{"compound": "C", "space_group": "Fd-3m, No. 227", "system": "pair made of interstitial C and an As substitutional, charge 0, Cs symmetry, local vibrational mode: the highest of 4 found about its light atoms, mainly a stretch of C-C", "method": "RPBE at r2SCAN's lattice", "remark": "the defect's name may not fit its relaxed structure; the defect has a further local mode, which wasn't calculated", "ν_harm [1/cm]": 1823}
{"compound": "wurtzite GaN", "space_group": "P63mc", "system": "Ge on Ga's site next to a vacancy of Ga, in its lowest form at each charge", "method": "hybrid DFT (HSE06)", "remark": "not checked against measurements", "P_min (q = 0), lowest principal value of the elastic dipole tensor P_ij (P > 0 for expansion) [eV]": 0.0, "intermediate principal elastic dipole component, charge 0 (sign convention: positive = expansive) [eV]": 1.3, "largest eigenvalue of the defect force-dipole tensor at charge 0 (positive when the defect expands the lattice) [eV]": 4.6}
{"compound": "Mg/La co-doped SrHfO3 perovskite (1 Mg replacing Hf and 2 La replacing Sr per 8 f.u.)", "system": "energetically preferred among sampled configurations, mechanically free, P1 structure", "method": "r2SCAN+rVV10", "remark": "not checked against measurements", "⟨Sr–X⟩ bond length [Å]": 2.670, "smallest nearest-neighbor distance around Sr [Å]": 2.470, "effective co-ordination number of strontium": 7.8, "max. Sr displacement from ideal site [Å]": 0.28, "⟨La–X⟩ bond length [Å]": 2.565, "smallest nearest-neighbor distance around La [Å]": 2.375}
{"compound": "gaseous TiCl2(OtBu)", "system": "name: (tert-butoxo)dichlorotitanium", "method": "ωB97M-V//ωB97X-D3(BJ)", "Ti 3d weight in the hole orbital created by vertical ionization [%]": 79, "Ti 4s weight in the hole orbital created by vertical ionization [%]": 12, "ionized-orbital character not attributable to occupied free-atom shells (vertical ionization) [%]": 6, "r_rms of the orbital vacated on vertical ionisation [Å]": 1.2}
{"compound": "amorphous Ta2O5 with 4.7 OH/nm²", "system": "reaction O-H* + Ru(EtCp)2 → O-Ru(EtCp)* + EtCpH (Ru(EtCp)2 = bis(ethylcyclopentadienyl)ruthenium) at a full inhibitor layer of trimethoxy(propyl)silane (bound by Si(nPr)(OMe)3 + H* → SiC5H13O2* + CH4O; 1.6 per nm²), surface cell area 1.27 nm², p = 10 Pa", "method": "transition-state theory on HSE06-D3(BJ)//r2SCAN+rVV10", "remark": "not checked against measurements; an unconfirmed saddle; one patch of a glass that a learned potential made; the separated products may be too high; the slab has a lower form; with estimated vibrations", "log10(r_net / s⁻¹) per site at 150 °C, competing reactions neglected": -15.1, "log10(r_net / s⁻¹) per site at 250 °C, competing reactions neglected": -12.0, "log10(r_net / s⁻¹) per site at 350 °C, competing reactions neglected": -10.3}
{"compound": "Y,Ta-codoped polar orthorhombic ZrO2 (Pca2₁) with 12.5% Y and 12.5% Ta on the cation sites", "system": "stress-free, single Zr24Y4Ta4O64 special quasirandom structure, lowest-barrier path found without constraints for polarization reversal in 32 formula units", "method": "DFT (LDA)", "remark": "not checked against measurements", "activation barrier for ferroelectric switching [meV per formula unit]": 20.1}
{"compound": "the gas-phase dissociative electron attachment e⁻ + WOF → WO + F⁻", "method": "ωB97M-V//ωB97X-D3(BJ)", "remark": "not checked against measurements; a ground state's spin is unsure", "E_th (thermochemical, 0 K) [eV]": 2.44}
{"compound": "post-reaction complex of the ligand exchange AlF3 + AlH3 → AlHF2 + AlH2F in the gas phase", "system": "singlet spin state", "method": "ωB97X-D3(BJ)", "scissile Al–F bond distance [Å]": 1.81, "Mayer bond order of the Al–F bond broken in the reaction": 0.61, "scissile Al–H bond distance [Å]": 3.84, "Mayer bond order of the Al–H bond broken in the reaction": 0.00, "r_Al–H (bond formed during the reaction) [Å]": 1.56, "Mayer bond order of the Al–H bond formed in the reaction": 0.97}
{"compound": "α-quartz SiO2", "space_group": "P3_221, No. 154", "system": "pair made of substitutional Hf on the Si site and substitutional C on the Si site, charge 0, C1 symmetry, local vibrational mode: the highest of 5, in a phonon gap", "method": "DFT (r2SCAN)", "remark": "the structure may be metastable in r2SCAN", "angle between the c axis and the displacement of the defect C atom [degrees]": 39}
{"compound": "OH/NH-terminated β-Si3N4(0001) (6.0 OH/nm², 6.0 NH/nm²)", "system": "etch step (*N)2(*NH)SiF + HCl(g) → (*N)(*NH)SiClF + *NH (HCl breaking the Si-N back bond (to *N)), supercell cross-section 1.50 nm²", "method": "RPBE//r2SCAN+rVV10", "remark": "r2SCAN+rVV10 missed its lab check on barriers; the surface is metastable, as it has a lower form", "E_act (adsorbed reactants → TS) [eV]": 1.93, "TS energy relative to isolated reactants [eV]": 1.96, "reverse activation energy from an intermediate [eV]": 0.23, "effective activation energy E_a,eff (greatest rise from any state to any later state) [eV]": 1.96}
{"compound": "gas-phase dissociative ionization e⁻ + GaMe(OtBu) → GaMe + OtBu⁺ (rearranged) + 2 e⁻", "method": "B2GP-PLYP-D3(BJ)//ωB97X-D3(BJ)", "remark": "not checked against measurements", "E_th (thermochemical, 0 K) [eV]": 8.33}
{"compound": "SiHI2 on the silicon-terminated IrSi(011) surface, Miller index referred to axes b < a < c", "method": "rev-vdW-DF2", "remark": "some starts fell apart, so it may be short-lived", "d(Si_ads–Ir_surf), shortest [Å]": 2.30, "d(H_ads–Ir_surf), shortest [Å]": 1.80, "d(I_ads–Si_surf), shortest [Å]": 2.77, "r_max(I–Si), adsorbate-internal bonds [Å]": 2.65, "internal Si-H bond length of the adsorbate [Å]": 1.69}
{"compound": "fluorinated α-Al2O3(0001) with 15.3 F/nm²", "system": "reaction Al(CH3COO)* + 2 F* → Al vacancy + AlF2(CH3COO)(g) at a top Al atom (originally bonded to 3 O and 3 F), 1.37 nm^2 surface supercell", "method": "ωB97M-V//r2SCAN+rVV10", "remark": "not checked against measurements", "ΔE_des of the etch product [eV]": 3.61}
{"compound": "5-layer stack of MoS2 in AbA BcB CbC BcB CbC stacking", "system": "stacking notation starts at the bottom, capitals mark anions", "method": "r2SCAN+rVV10", "perpendicular separation of neighbouring atomic planes across the gap between layers 1 and 2 from the bottom [Å]": 3.095, "perpendicular separation of neighbouring atomic planes across the gap between layers 2 and 3 from the bottom [Å]": 3.107, "perpendicular separation of neighbouring atomic planes across the gap between layers 3 and 4 from the bottom [Å]": 3.108, "perpendicular separation of neighbouring atomic planes across the gap between layers 4 and 5 from the bottom [Å]": 3.116}
{"compound": "amorphous Si28B24N54C8H10 cell representing SiBCN with 8 at.% H", "system": "reaction B-N + NH3 → B-NH2 + H-N of one molecule with one B-N bond, at one 1.48 Å bond picked for a low transition state, with the attacked B bonded to 2 N and 1 C, and the leaving N to 2 B and 1 Si at angles of 102° and 112° to the bond, before the molecule comes", "method": "r2SCAN+rVV10", "remark": "the glass is a bond-switching model", "net charge on the attacked B by Bader partitioning [e]": 2.16, "Bader effective charge of the departing N atom [e]": -2.28}
{"compound": "amorphous In-Zn oxide (In:Zn = 1:3)", "system": "O atom (bonded to 4 Zn; 2.49 Å from the defect) at an O vacancy holding one H (charge +1; as H on metal; the missing O was bonded to 1 In and 3 Zn; nearest metals Zn at 1.9 Å, In at 2.1 Å, Zn at 2.3 Å, Zn at 2.8 Å and Zn at 3.2 Å)", "method": "DFT (r2SCAN)", "remark": "such values missed their lab check; a learned potential made the glass", "C_Q (e²qQ/h) of ¹⁷O [MHz]": 2.93, "asymmetry η_Q of the quadrupole coupling tensor": 0.28}
{"compound": "hydroxylated monoclinic HfO2(-111), with 2.3 terminal OH, 2.3 bridging OH and 2.3 H2O per nm²", "system": "O atom (in C2H3O2; bonded to C; accepting 3 H bonds from O) of reacted acetic acid (split into C2H3O2 (on Hf) and H (on O)), coverage 0.76 per nm²", "method": "PBEsol ΔSCF on r2SCAN+rVV10 geometries", "remark": "not checked against measurements; other products may be lower", "ΔBE(O 1s) vs. O bonded to C in AcOH(g) [eV]": -1.50}
{"compound": "single gas-phase pair of neutral Rh and Ag atoms", "system": "minimum-energy electronic state among those found", "method": "scalar-relativistic r2SCAN", "energy of the next electron configuration found above the lowest at 0.45 Å separation [eV]": 0.01, "energy of the next electron configuration found above the lowest at 0.5 Å separation [eV]": 0.74, "energy of the next electron configuration found above the lowest at 0.6 Å separation [eV]": 0.87, "energy of the next electron configuration found above the lowest at 0.7 Å separation [eV]": 0.12, "energy of the next electron configuration found above the lowest at 0.8 Å separation [eV]": 0.35, "energy of the next electron configuration found above the lowest at 0.9 Å separation [eV]": 0.24}
{"compound": "Cu(NH2)⁺ + NH2 + 2e⁻ channel in electron ionization of gas-phase Cu(NH2)2", "method": "r2SCAN-D4//ωB97X-D3(BJ)", "remark": "not checked against measurements; the double hybrid and the other functionals disagree", "E_th (thermochemical, 0 K) [eV]": 11.03}
{"compound": "single gas-phase pair of neutral K and La atoms", "system": "spin-polarized (unrestricted), lowest state found", "method": "scalar-relativistic Hartree-Fock", "remark": "unlike r2SCAN's", "net unpaired electron count at an internuclear distance of 0.3 Å": 0.00, "net unpaired electron count at an internuclear distance of 0.35 Å": 4, "net unpaired electron count at an internuclear distance of 0.4 Å": 2, "net unpaired electron count at an internuclear distance of 0.45 Å": 0.00, "net unpaired electron count at an internuclear distance of 1 Å": 4, "net unpaired electron count at an internuclear distance of 1.5 Å": 4}
{"compound": "the gas-phase dissociative electron attachment e⁻ + In(NMe3) → In⁻ + NMe3", "method": "r2SCAN-D4//ωB97X-D3(BJ)", "remark": "not checked against measurements; an atom's spin-orbit lowering may be too small", "E_th (thermochemical, 0 K) [eV]": -0.01}
{"compound": "InGaZnO4 (amorphous, initially bare) after 2-for-1 substitution of Br for O at 0.9 O sites per square nanometer", "system": "1.16 nm^2 surface supercell", "method": "r2SCAN+rVV10", "remark": "one patch of a glass that a learned potential made", "mean net atomic charge (Bader) before modification, surface Zn that gains 1 added Br neighbours [e]": 1.29, "mean QTAIM (Bader) atomic charge of surface Zn in the modified surface, 1 added Br attached [e]": 1.25, "mean interatomic distance, prior to modification, along the Zn–O back bonds that stay intact, for surface Zn binding 1 added Br [Å]": 1.950, "⟨d(Zn–O)⟩ of the intact back bonds after modification for surface Zn bonded to 1 of the added Br atoms [Å]": 1.954}
{"compound": "P42/nmc tetragonal ZrO2 containing 12.5% titanium on the metal sites", "system": "in-plane cell vectors of the polar phase's (111) plane scaled by +2% biaxial strain, own orientation of lowest energy, one special quasi-random Zr28Ti4O64 cell", "method": "r2SCAN+rVV10", "remark": "this method missed its lab check; the tetragonal cell is distorted, and is tetragonal only on average; functionals disagree widely", "average clamped static dielectric constant": 69.2, "out-of-plane static dielectric constant (constant strain, fourfold axis ~55° from the surface normal)": 34.2, "smallest principal component of the clamped static dielectric tensor": 18.8, "intermediate principal static dielectric constant (strain-clamped)": 43.0, "highest principal static relative permittivity at constant strain": 145.8}
{"compound": "wurtzite ZnO", "space_group": "P6_3mc, No. 186", "system": "substitutional Sn on the Zn site, [defect] = 1×10²⁰ cm⁻³, q = +2, ignoring scattering from mobile carriers", "method": "PBEsol (partly with r2SCAN force constants) + T-matrix and Boltzmann transport", "remark": "the same calculation in r2SCAN missed its lab check on dopants that give free carriers; the change in the bonds probably reaches beyond the atoms calculated; the longest shear waves are probably too slow", "average inverse relaxation time for phonon-defect scattering at 0.5 THz (mass term only) [ns⁻¹]": 0.0087, "average inverse relaxation time for phonon-defect scattering at 1 THz (mass term only) [ns⁻¹]": 0.15}
{"compound": "bare Mo(110) slab", "system": "reaction Mo(CO)6 → Mo(CO)5* + CO* at a full inhibitor layer of butanethiol (bound by BuSH → C4H9S* + ½ H2; 5.9 per nm²), less one molecule per cell,, simulation cell cross-section 1.54 nm²", "method": "r2SCAN+rVV10", "remark": "not checked against measurements; the inhibitors move aside, over an unknown barrier", "E(adsorbed products) − E(separated reactants) [eV]": -1.66}
{"compound": "Mn at the Cu(111)/bcc Ta(110) coincidence interface", "system": "1 solute per 0.78 nm², 14:10 surface unit cell match, twist angle 10.2°, Ta strain 3.1% and -2.7%", "method": "DFT (r2SCAN)", "remark": "this method missed its lab check; an idealized interface, with no sites tried inside the Ta; the conductor would break within itself first", "Rice-Wang change in work of separation per solute atom, solute on the Ta fracture surface (negative if embrittling) [eV]": 0.17, "ΔW_sep per unit area, solute staying with the Ta slab on separation [J m⁻²]": 0.04}
{"compound": "unsupported (011) nanosheet comprising 4 cationic layers of orthorhombic Pca21-Hf0.5Zr0.5O2", "system": "polar axis: c, ordering: alternate Hf/Zr planes, positive face: F⁻ added, negative face: O → F, count on each face: 1 per 37 Å² cell", "method": "one-shot HSE06 on r2SCAN+rVV10 orbitals and geometries", "remark": "not checked against measurements; the k-mesh can miss a band edge", "E_vac − E_CBM(bulk) at the positive polar face [eV]": 3.51, "electron affinity E_vac − E_C (bulk E_C, surface with negative bound polarization charge) [eV]": 1.64}
{"compound": "polar orthorhombic (Pca21) HfO2 with Er on 6.25% of the cation sites and compensating vacancies on 1.56% of the O sites", "system": "(111) film at +2% biaxial strain, one quasi-random Hf30Er2O63 cell", "method": "DFT (LDA)", "remark": "not checked against measurements", "cell length a [Å]": 5.231, "b-axis lattice parameter [Å]": 5.033, "cell parameter c [Å]": 5.059}
{"compound": "the gas-phase dissociative electron attachment e⁻ + SnCl3(NH2) → SnCl3⁻ + NH2", "method": "ωB97M-V//ωB97X-D3(BJ)", "remark": "not checked against measurements", "E_th (thermochemical, 0 K) [eV]": -1.06}
{"compound": "TiO2 (rutile)", "system": "(110) film at -3% biaxial strain, space group Imma, the ideal rutile cell's axes a ≤ b, single domain at 0 K and fixed strain", "method": "r2SCAN+rVV10 with PBEsol's Born charges and ε∞", "remark": "this method missed its lab check; functionals give different space groups; undoped rutile TiO2 comes out much too soft", "lowest eigenvalue of ε(0)": 43.5, "intermediate principal static dielectric constant": 76.0, "maximum principal static relative permittivity": 101}
{"compound": "reactant complex of the gas-phase reaction Hf(CH3O)3Cp + C6H5OH → Hf(OC6H5)(CH3O)3 + CpH", "system": "singlet; second reactant: a molecular model of a phenolic hydroxyl; surface modeled: an oxidised carbon mask, or a resist", "method": "ωB97X-D3(BJ)", "entropy relative to the separated reactants at 298 K and 1 bar [J/(mol K)]": -193.0, "net charge of the first reactant fragment from Hirshfeld population analysis [e]": 0.06}
{"compound": "tetragonal rutile SnO2", "system": "pair made of an O vacancy and substitutional Al on the Sn site, charge +1, atom: O with 1 Al at 1.77 Å and 2 Sn at 2.05 Å, 1.8 Å from the defect", "method": "PBEsol ΔSCF on r2SCAN geometries", "remark": "such values missed their lab check", "O 1s core-level shift (CLS) referenced to the ideal bulk crystal [eV]": 0.27}